DFT results

formula, symmetry, system, method, remark, result
LaYZn2As2O2, P4mm, "As vacancy, site 1a at 0 0 0.46", r2SCAN with HSE06 band edges, -, transition level above valence band (+1/0) 1.10 eV; transition level below conduction band (+1/0) 0.47 eV; transition level above valence band (0/-1) 1.17 eV; transition level below conduction band (0/-1) 0.40 eV; transition level above valence band (-1/-2) 1.21 eV; transition level below conduction band (-1/-2) 0.36 eV
Ag3BO3, "R-3c, rhombohedral", boron vacancy, r2SCAN with HSE06 band edges, -, transition level above valence band (-1/-2) 1.89 eV; transition level below conduction band (-1/-2) 0.32 eV; transition level above valence band (-2/-3) 2.07 eV; transition level below conduction band (-2/-3) 0.15 eV
AlVO4, "P-1, triclinic", "erbium atom occupying a vanadium lattice site, site 2i at 0.2 0.1 0.84", r2SCAN with HSE06 band edges, 4f levels left out, transition level above valence band (-1/-2) 2.71 eV; transition level below conduction band (-1/-2) 2.01 eV
BaS3, "P-421m, tetragonal", "sulfur vacancy, site 4e at 0.18 0.68 0.48", DD-RSH-CAM, further charges may be stable, transition level above valence band (+1/0) 0.46 eV; transition level below conduction band (+1/0) 2.47 eV